First-principles data

[binary-encounter-Bethe (BEB) theory on G0W0 levels//ωB97X-D3(BJ)] gaseous RuO(OH), name: hydroxooxoruthenium (remark: not checked against measurements; a ground state's spin is unsure): total electron-impact ionization cross section at 70 eV = 9.53 Å², total electron-impact ionization cross section at 100 eV = 9.55 Å², total electron-impact ionization cross section at 200 eV = 8.03 Å², total electron-impact ionization cross section at 500 eV = 4.96 Å², total electron-impact ionization cross section at 1000 eV = 3.07 Å²
[HSE06 (partly with r2SCAN force constants) + T-matrix and Boltzmann transport] zinc-blende InP (F-43m), interstitial Na, charge +1, no free-carrier scattering, 1e20 defects/cm³ (remark: the same calculation in r2SCAN missed its lab check on dopants that give free carriers; the defect's scattering is probably a little low): phononic thermal conductivity kph at 200 K = 54.6 W m⁻¹ K⁻¹, phononic thermal conductivity kph at 400 K = 29.4 W m⁻¹ K⁻¹, phononic thermal conductivity kph at 600 K = 19.7 W m⁻¹ K⁻¹
[r2SCAN meta-GGA] substitutionally Cl-doped w-CdSe (P6₃mc), Cl_Se at 1.39% site fraction of the Se sublattice, 2.4×10²⁰ cm⁻³, neutral dopants in a periodic supercell, lattice constants fixed at the undoped r2SCAN+rVV10 values, without SOC (remark: the same calculation in HSE06 missed its lab check): theoretical band gap change of the undoped host at the same electron concentration in a jellium background = -0.007 eV, optical gap widening in a charged cell of the undoped host with as many extra electrons and a uniform positive background = 0.900 eV, conductivity effective mass of the undoped host with an equal electron concentration in jellium = 0.260 m_e, unscreened plasma energy ħω_p of the undoped host at the same electron density in jellium = 1.14 eV
[RPBE] 2-atom In cluster on θ-TaN(0001) with a full layer of NH in the sites of the next N, without surface reaction (remark: the same calculation in r2SCAN+rVV10 missed its lab check; an idealized termination): total energy difference, heaped or upright configuration minus flat-lying configuration = 0.30 eV
[DFT (PBEsol)] RuAl (ruthenium monoaluminide) (Pm-3m, #221), Mg randomly substituted for Ru, 2.8 defects per 100 lattice sites, i.e. 6% of the Ru sublattice: ρ = 7.68 g cm⁻³, volumetric strain with respect to the ideal crystal with an equal number of sites (error bar of at least 0.5 percentage points) = 1.4 %
[r2SCAN meta-GGA] GaAs (gallium monoarsenide) (F-43m, #216), O_i at the Ga core of the vacancy-type Frank partial, b = 1/3⟨111⟩, ξ = ⟨110⟩, SF plane (111), best core geometry from the search, supercell length 16.0 Å per defect along the line (remark: not checked against measurements): ε(0/-2) − E_VBM,bulk at the core = 0.67 eV
[HISS] Ni on Si's site near the interface of pseudomorphic Si0.75Ge0.25 on Si(001), 2.1 Å into the Si0.75Ge0.25 from interface 1, at a site bonded to 4 Si (remark: one site in one model): effective correlation energy U_eff at charge state 0 = 0.65 eV, effective correlation energy U_eff at charge state -1 = 0.40 eV
[LAK ΔSCF on r2SCAN geometries] amorphous In2O3, O atom (of a hydroxyl; neighbours In at 2.15 Å (which has 6 O), In at 2.20 Å (6 O), In at 2.29 Å (6 O); H at 0.978 Å; 0.98 Å from the defect) at interstitial H (charge -1; as a hydroxyl; nearest metals In at 2.6 Å, In at 2.7 Å, In at 2.7 Å, In at 2.7 Å and In at 2.9 Å) (remark: a learned potential made the glass; it may ionize in a larger cell; metals trap two of the electrons, and in HSE06 such forms are almost never as stable as charge +1; without the cell's charged background, about 0.2 eV higher per unit of positive charge): O 1s XPS binding energy shift vs. the mean over O atoms in the defect-free film = 2.01 eV
[HSE06 hybrid DFT] 1T-hafnium(IV) sulfide (P-3m1, #164), S-site Cl (remark: a less sure level; may be too deep; this method missed its lab check): transition level ε(+/0) measured down from the CBM = 0.14 eV
[rev-vdW-DF2] (101)-oriented α-cristobalite SiO2 with 2.4 O–TMS and 2.4 OH surface groups per 100 Å², band of the umbrella of CH3 bonded to Si (the higher in wavenumber of 2 such; 2 modes per cell) at the reacting site after the step O-H* + HfCl4 → O-HfCl3* + HCl, cell area 1.6 nm² (remark: not checked against measurements; one of several forms of this termination; the product may have lower forms): IR intensity per cell with the field normal to the surface = 11 km/mol
[HSE06-D3(BJ)//r2SCAN+rVV10] hydroxylated wurtzite ZnO(10-10), with 3.0 terminal OH, 3.0 bridging OH and 3.0 H2O per nm², reaction O-H* + Hf(NMe2)4 → O-Hf(NMe2)3* + HNMe2 (first ligand exchange), 1.34 nm² cell (remark: not checked against measurements; includes a rearrangement after desorption): energy cost of desorbing the gaseous product from the surface = -0.09 eV
[r2SCAN+rVV10//rev-vdW-DF2] bimolecular surface step between Rh(acac)* and O* on Rh(100) that yields Rh(CH3C(O)CHC(CH2)O)* + OH*, acac: acetylacetonate (remark: the same calculation in rev-vdW-DF2 missed its lab check): activation barrier with respect to the separately adsorbed reactants = 1.18 eV
[PBEsol on HSE06 geometries] θ-aluminum(III) oxide (C2/m, #12), Al-site Ga complexed with interstitial H, 0 charge state, spin-1/2, at the Al site with 4 O neighbors at an average distance of 1.77 Å, near-C1 symmetry (remark: this charge is never the stable one): N↑ − N↓ summed over all Al atoms = 0.06 electrons, N↑ − N↓ summed over all Ga atoms = 0.04 electrons, N↑ − N↓ summed over all H atoms = 0.47 electrons, N↑ − N↓ summed over all O atoms = 0.43 electrons
[RPBE on rescaled r2SCAN geometries] Al3Ti (titanium trialuminide) (I4/mmm, #139), freestanding 2.97-nm-thick (112)-oriented thin film, D022-type, 13 atomic planes (remark: functionals differ widely on its moments): DOS at EF = 0.521 states/(eV atom)
[DFT-LDA] Zn and Sn co-doped wurtzite GaN (4.17% and 4.17% of cation sites, respectively), zero stress, one Ga44Zn2Sn2N48 SQS supercell, best unconstrained minimum-energy path found for switching 48 f.u. (remark: not checked against measurements): transition-state energy for polarization switching, relative to the initial polar state = 115.9 meV per formula unit
[RPBE at r2SCAN's lattice] ordered Hf0.5Zr0.5O2 (Pc, #7), O-site C complexed with Hf-site Ti, polar orthorhombic phase, Hf and Zr in alternate (001) planes, charge +2, at a 3-fold site of O, C1 symmetry, local vibrational mode: the only one (remark: its lab check passed, but had no case like this): vibrational frequency in the harmonic approximation = 939 cm^-1